{"formula": "the reaction 2 Co(CO)3(NO)(g) + SiHCl3(g) + 3 H2(g) → Co2Si(s) + 6 CO(g) + N2(g) + 3 HCl(g) + 2 H2O(g)", "xc": "r2SCAN+rVV10//rev-vdW-DF2", "remark": "this method missed its lab check, putting depositions too far uphill", "electronic reaction energy [eV]": 1.61, "reaction free energy with each gas at 1 bar (200 °C) [eV]": -2.49, "reaction free energy with each gas at 1 bar (300 °C) [eV]": -3.34, "reaction free energy with each gas at 1 bar (400 °C) [eV]": -4.17}
{"formula": "gaseous Fe(acac)3", "case": "name: tris(acetylacetonato)iron", "xc": "ωB97M-V//ωB97X-D3(BJ)", "Fe 3d share of the extra electron's orbital in the relaxed anion [%]": 93, "root-mean-square radius of the extra electron's orbital in the relaxed anion [Å]": 1.1}
{"formula": "zinc-blende CdTe", "sg": "F-43m", "case": "vacancy of Te next to interstitial H, in its lowest form at each charge", "xc": "DD-r2SCAN", "remark": "the pair may not be bound; not checked against measurements", "transition level above valence band (+3/+1) [eV]": 0.07, "pressure coefficient of the transition level's height above the valence band (+3/+1) [meV/GPa]": -193, "pressure coefficient of the transition level's depth below the conduction band (+3/+1) [meV/GPa]": 276}
{"formula": "baddeleyite (ZrO2)", "case": "Cl_O-Ta_Zr associate, charge 0, spin 1, on the O site with 3 Zr at a mean 2.09 Å, about C1 symmetry, nucleus: O with 2 Zr at 2.05 to 2.08 Å and 1 Ta at 2.14 Å, 2.14 Å from the atom with the most spin", "xc": "HSE06 hybrid DFT", "principal ¹⁷O hyperfine value (smallest in size) [MHz]": -0.11, "principal ¹⁷O hyperfine value (middle in size) [MHz]": 2.61, "principal ¹⁷O hyperfine value (largest in size) [MHz]": 5.40, "core-polarization part of the isotropic ¹⁷O hyperfine coupling [MHz]": 0.63}
{"formula": "α-Al2O3", "sg": "R-3c", "case": "C_Al-Zn_Al associate, charge +3, spin 3/2, about C3 symmetry, nucleus: O with 3 Al at 1.86 to 1.94 Å, with the most spin, mean of 3 alike", "xc": "HSE06 hybrid DFT", "remark": "a state with opposed spins is lower; the ground state is unsure", "principal ¹⁷O hyperfine value (smallest in size) [MHz]": 24.8, "principal ¹⁷O hyperfine value (middle in size) [MHz]": 24.9, "principal ¹⁷O hyperfine value (largest in size) [MHz]": -95.3, "core-polarization part of the isotropic ¹⁷O hyperfine coupling [MHz]": 33.5}
{"formula": "bare β-Si3N4(10-10)", "case": "C atom (bonded to 3 H, and to Si of the surface) of intact adsorbed GaMe3, coverage 0.76 per nm²", "xc": "HSE06 ΔSCF on r2SCAN+rVV10 geometries", "remark": "its lab check passed, but had no case like this; partly dissociated, with a bond stretched by over 18%; at best metastable, as a reacted form is lower; less sure, as electrons probably drifted into a level that the hole pulls down", "core-level C 1s binding energy (from the vacuum level of the adsorbate-free surface, calibrated to one measured line) [eV]": 291.71}
{"formula": "perovskite SrHfO3 with 6 Sn for Hf in 8 formula units", "case": "one quasi-random cell, stress-free", "xc": "r2SCAN+rVV10", "remark": "not checked against measurements", "energy relative to 0.25 perovskite SrHfO3 + 0.75 perovskite SrSnO3 [meV per formula unit]": -25.0}
{"formula": "gas-phase protolysis Cu(acac)2 + (CH3)2NNH2 → Cu(CH3N(CH3)NH)(acac) + Hacac", "case": "Hacac: acetylacetone (enol), acac: acetylacetonate", "xc": "ωB97X-D3(BJ)", "Cu-N distance (new bond in the first product) [Å]": 1.90, "Cu-N Mayer bond order (new bond in the first product)": 0.66, "Hirshfeld charge on the Cu in the first product [e]": 0.32, "H-O distance (new bond in the second product) [Å]": 1.01, "H-O Mayer bond order (new bond in the second product)": 0.86}
{"formula": "amorphous HfO2 on amorphous InGaZn4O7", "case": "added N atom (bonded to 1 Ga at 1.83 Å and 3 Zn at 1.99 to 2.05 Å; 1.9 Å into the amorphous InGaZn4O7 from the interface) at an O vacancy with 2 N in place of 2 O beside it (charge +6; 1.3 Å into the amorphous InGaZn4O7 from the interface) in a stack", "xc": "HSE06 ΔSCF", "remark": "atoms' shifts narrowly missed their lab check; one small model of the interface; includes a wider rearrangement of the stack; an unsure alignment; atoms move off their sites; the defect has rebonded away from its first site", "core-level N 1s binding energy (from the valence band maximum of amorphous InGaZn4O7, calibrated to one measured line) [eV]": 394.95}
{"formula": "amorphous indium gallium zinc oxide with an atomic ratio of In:Ga:Zn = 5:1:6", "case": "In atom (bonded to 5 O; 3.07 Å from the defect) at interstitial H (charge +1; as a hydroxyl; nearest metals In at 2.6 Å, In at 2.6 Å, Zn at 2.7 Å, Zn at 2.7 Å and In at 3.0 Å)", "xc": "r2SCAN meta-GGA", "remark": "such values missed their lab check, which had only other elements; a learned potential made the glass", "quadrupole coupling C_Q of ¹¹⁵In [MHz]": 263, "field-gradient asymmetry η": 0.79}
{"formula": "4H-SiC", "case": "Be_Si-S_C associate, 4H polytype, charge +1, spin 1/2, on the hexagonal site of Si and the quasi-cubic site of C, about C1 symmetry, nucleus: S with 1 Be at 2.09 Å and 3 Si at 2.17 to 2.19 Å, part of the defect, 3.08 Å from the atom with the most spin", "xc": "r2SCAN on HSE06 geometries", "remark": "the isotropic part lacks core polarization", "isotropic ³³S hyperfine coupling a [MHz]": 5.39, "axial ³³S hyperfine coupling b (A∥ = a + 2b) [MHz]": 2.80}
{"formula": "baddeleyite-type HfO2", "case": "Nb_Hf-Zr_Hf associate, charge 0, spin 1/2, about C1 symmetry, nucleus: Hf with 7 O at 2.04 to 2.26 Å, 3.29 Å from the atom with the most spin", "xc": "HSE06 hybrid DFT", "remark": "hardly checked against measurements for such a metal; the isotropic part lacks core polarization", "principal ¹⁷⁷Hf hyperfine value (smallest in size) [MHz]": 6.64, "principal ¹⁷⁷Hf hyperfine value (middle in size) [MHz]": 6.96, "principal ¹⁷⁷Hf hyperfine value (largest in size) [MHz]": 7.67}